When a Zn atom (bonded to 4 O at 1.95 to 2.13 Å) in amorphous InGaZnO4 (cooled at 3 K/ps) (defect-free, quenched sample 6) is calculated with r2SCAN with semicore states (remark: such values missed their lab check; a learned potential made the glass), the ⁶⁷Zn quadrupolar coupling constant C_Q is -19.6 MHz.
When an In atom (bonded to 6 O at 2.06 to 2.46 Å) in amorphous In-Zn oxide (In:Zn = 5:1) (defect-free, quenched sample 5) is calculated with r2SCAN with semicore states (remark: such values missed their lab check, which had only other elements; a learned potential made the glass), the ¹¹⁵In NQCC (C_Q) is 176 MHz.